DFT results

compound	space group	method	states at the Fermi level per eV per atom of its element (Pd 4d)	states at the Fermi level per eV per atom of its element (Pt 5d)	states at the Fermi level per eV per atom of its element (Zn 3d)
Pd2PtZn9	P-1	DFT (r2SCAN)	0.12	0.17	0.005